DFT results

r²SCAN run on ZrYP2 (space group R-3m, #166), (10-10) surface, film thickness 5.5 Å finished: WF = 3.82 eV
r2SCAN+D3(BJ) run on Pt2Ta (space group Pnma, #62), (001) surface, film thickness 8.5 Å finished: WF = 4.18 eV